HSE06 gives CuF48Sn7Ti8 in P4/mmm a calculated energy gap of 1.84 eV. r²SCAN gives ScAlO3 in Pna21 a total magnetic moment per atom of 0.00 μB per atom. r²SCAN predicts that a (3 3 1)-oriented GaNi2Zn surface in Fm-3m (spin polarization neglected) has a work function Φ of 4.65 eV. r²SCAN predicts that cotunnite-type CaH2 has a mass density of 1.98 g/cm³ and a cohesive energy of 2.92 eV atom⁻¹. Experimentally, it has a density of 1.9 g/cm³ (298 K) and a cohesive energy of 2.75 eV per atom.